First-principles data

According to PBEsol, monoclinic NbAsP [Cm] (-0.75% uniaxial strain along [010]) has a cell volume per atom of 16.6 A^3/atom. At the PBEsol level, orthorhombic Al₄GaSb₅ [Imm2] (-1% uniaxial strain along [010]) shows a cell volume per atom of 29.1 A^3/atom.